freestanding (110)-oriented nonpolar Pbcn HfO₂ thin film with a thickness of 4 cation layers, hkl relative to a 4.9 Å × 5.7 Å × 5.2 Å cell, unpassivated
functional: PBEsol in Quantum ESPRESSO on r2SCAN+rVV10 geometries
remark: not checked against measurements
surface formation energy (mean of both faces): 1.5 J m-2

unsupported (101) nanosheet comprising 5 cationic layers of t-ZrO₂ (P42/nmc), both surfaces with 4 × (2 F in place of one O) per 45 Å² cell each, indexed to a 3.6 Å × 3.6 Å × 5.2 Å cell
functional: PBEsol on r2SCAN+rVV10 geometries
remark: not checked against measurements; it may have no barrier to the lower form; only metastable
surface formation energy (mean of both faces, relative to the crystal and free HF and H2O at 0 K): -0.8 J m-2
formation energy relative to bulk monoclinic P21/c and gas-phase HF and H₂O at 0 K: -134.3 meV per cation
ΔE_rxn per O exchanged for 2 F (clean-slab reference, HF consumed, H₂O formed, negative if favored): -1.378 eV
size of the vacuum-level shift from one face to the other: 0.00 eV